- Y2RhPt (P4/mmm): r²SCAN permittivity at 633 nm (ε1) -5.9, permittivity at 633 nm (ε2) 10
- monoclinic Pd3Pt3Ag2 (C2/m): r²SCAN shear modulus 51.0 GPa, Young's modulus 140 GPa, Poisson ratio 0.37, density 14.9 g/cm³, hydrostatic bulk modulus 186 GPa, universal anisotropy index 1.5